Calculated properties

Task: estimate the r2SCAN+rVV10 result for (Na, Ta) co-substituted perovskite CaTiO<sub>3</sub> (1 Na on Ca sites and 1 Ta on Ti sites per 8 formula units) (single stress-free SQS cell, P1) (remark: not checked against measurements).
Answer: mean bond distance around Ta 1.972 Å, shortest nearest-neighbour bond length at Ta sites 1.950 Å, effective coordination number of Ta 6, maximum Ta displacement from the ideal position 0.05 Å and maximum O displacement from the ideal position 0.50 Å